First-principles data

Mg4Pt3AuGa2 in C2, #5, under biaxial strain of +2% in the (001) plane | r2SCAN | density of states within about 0.2 eV of the Fermi level: 0.291 states/eV per atom | energy relative to the unstrained cell: 7.209 meV/atom | mean in-plane stress, positive in tension: 3.220 GPa